Calculations on triclinic Ga27As26N (space group P1, no. 1) with the study of doping limits (r2SCAN, against HSE06's band edges) yield an E_CBM − E_pin for n-type doping of 0.009 eV and a p-type doping limit above the VBM of -0.55 eV.
With the study of doping limits (r2SCAN+rVV10, against HSE06's band edges), we obtain for Sb2TeSe2 (space group R3m) an E_CBM − E_pin for n-type doping of 0.21 eV and a p-type doping limit above the VBM of -0.25 eV.
With the study of doping limits (r2SCAN, against HSE06's band edges), we obtain for kesterite ZnAg2GeS4 an E_CBM − E_pin for n-type doping of 0.56 eV, a p-type doping limit above the VBM of 0.22 eV and a lower of the two doping limits, each measured into the gap from its band edge of 0.22 eV.
Calculations on orthorhombic hafnium carbodiimide (Hf(CN2)2) (space group Pbcn, no. 60) with the study of doping limits (r2SCAN, against HSE06's band edges) yield an E_CBM − E_pin for n-type doping of 0.38 eV.
With the study of doping limits (r2SCAN, against HSE06's band edges), we obtain for tetragonal S12A7 (Sr12Al14O33) (space group I-4, no. 82) an E_CBM − E_pin for n-type doping of -0.38 eV, a p-type doping limit above the VBM of 1.15 eV and a lower of the two doping limits, each measured into the gap from its band edge of -0.38 eV.
Calculations on orthorhombic CdHg2Te2S (space group Cmc2_1, no. 36) with the study of doping limits (r2SCAN+rVV10, against HSE06's band edges) yield an E_CBM − E_pin for n-type doping of -0.51 eV, a p-type doping limit above the VBM of -0.07 eV and a lower of the two doping limits, each measured into the gap from its band edge of -0.51 eV.
With the study of doping limits (r2SCAN, against HSE06's band edges), we obtain for orthorhombic TiGeO4 (space group Cmmm, no. 65) an E_CBM − E_pin for n-type doping of -0.73 eV and a p-type doping limit above the VBM of 0.98 eV.
Calculations on yttrium aluminum garnet (YAG) with the study of doping limits (r2SCAN, against HSE06's band edges) yield an E_CBM − E_pin for n-type doping of -0.16 eV and a p-type doping limit above the VBM of 0.84 eV.
With the study of doping limits (r2SCAN+rVV10, against HSE06's band edges), we obtain for tetragonal ordered Hg0.5Cd0.5Se (space group P-4m2, no. 115) an E_CBM − E_pin for n-type doping of -0.72 eV and a p-type doping limit above the VBM of 0.04 eV.
Calculations on rhombohedral ordered Hg0.5Cd0.5Te0.5Se0.5 (space group R3m, no. 160) with the study of doping limits (r2SCAN, against HSE06's band edges) yield an E_CBM − E_pin for n-type doping of -0.58 eV and a p-type doping limit above the VBM of -0.40 eV.
Calculations on cubic AcAs (space group Fm-3m, no. 225) with the study of doping limits (r2SCAN, against HSE06's band edges) yield an E_CBM − E_pin for n-type doping of -2.30 eV and a p-type doping limit above the VBM of -0.52 eV.
Calculations on Cd4BeS5 (space group I-4) with the study of doping limits (r2SCAN, against HSE06's band edges) yield an E_CBM − E_pin for n-type doping of -0.47 eV and a p-type doping limit above the VBM of 0.03 eV.
Calculations on monoclinic vanadyl arsenate (VO(AsO4)) (space group P2_1/c, no. 14) with the study of doping limits (r2SCAN+rVV10, against HSE06's band edges) yield an E_CBM − E_pin for n-type doping of -0.548 eV and a p-type doping limit above the VBM of 1.68 eV.
With the study of doping limits (r2SCAN, against HSE06's band edges), we obtain for orthorhombic ZnK2O2 (space group Ibam, no. 72) an E_CBM − E_pin for n-type doping of 0.58 eV and a p-type doping limit above the VBM of 0.07 eV.
Calculations on Zn2Sc2O5 (space group R3m) with the study of doping limits (r2SCAN, against HSE06's band edges) yield an E_CBM − E_pin for n-type doping of 2.00 eV and a p-type doping limit above the VBM of 1.71 eV.
With the study of doping limits (r2SCAN, against HSE06's band edges), we obtain for LSO (LSO) an E_CBM − E_pin for n-type doping of 0.46 eV.